Computed values

According to r2SCAN, Ru-99 Moessbauer spectrometry of orthorhombic RuK3O3 [Cmcm] has an isomer shift against Ru metal (Ru) of 0.23 mm/s, a quadrupole coupling (Ru) of -1.55 mm/s, a field gradient Vzz (Ru) of -20.1 ×10²¹ V/m² and a field gradient's asymmetry (Ru) of 0.41.
According to r2SCAN, rhombohedral ZnPuPN [R-3m] has a permittivity at 633 nm (ε1) of 4.9 and a permittivity at 633 nm (ε2) of 7.5.